Computed values

Formula  Symmetry  Theory  Result  experimental value
NaOH·H₂O  Pmm2, orthorhombic  r2SCAN+rVV10  heat of formation -1.24 eV atom⁻¹  NaOH(H2O) (Pbca): formation enthalpy -732.7 kJ/mol, or -1.266 eV/atom (298 K)
PuSbTe  P4/nmm  r2SCAN+rVV10  calculated density 9.52 g/cm^3; decomposition energy (negative if stable) -92 meV/atom; energy of cohesion 4.14 eV atom⁻¹; DOS at EF 0.17 per eV per atom  -
CsCuF₄  P4/mmm, tetragonal  r2SCAN  heat of formation -2.20 eV atom⁻¹  -
LiBeH₃  R3̄, rhombohedral  DD-RSH-CAM  calculated lowest direct band-to-band transition energy minus band gap in DD-RSH-CAM 0.09 eV  -
PbTiSiO₅  Fmmm, orthorhombic  r2SCAN  net magnetic moment μ 0.00 μB per atom  -
LiFeW₃Cl₁₂  P2, monoclinic  r2SCAN+U+rVV10  net magnetic moment μ 0.00 μB per atom  -
Ta₅Os₄  C2/m, monoclinic  PBE  net magnetic moment μ 0.00 μB per atom  -
NaLi₂Au₄  I4/mmm, tetragonal  r2SCAN  calculated density 10.91 g/cm^3; decomposition energy (negative if stable) 91 meV/atom; energy of cohesion 2.94 eV atom⁻¹; DOS at EF 0.24 per eV per atom  -